First-principles data

bis(cyclopentadienyl)ruthenium adsorbed on a bare Nb(110) slab, molecular adsorption, coverage 0.81 nm⁻²; rev-vdW-DF2 (remark: partly dissociated, with a bond stretched by over 18%); length of the shortest adsorbate-to-surface Ru-Nb bond: 2.62 Å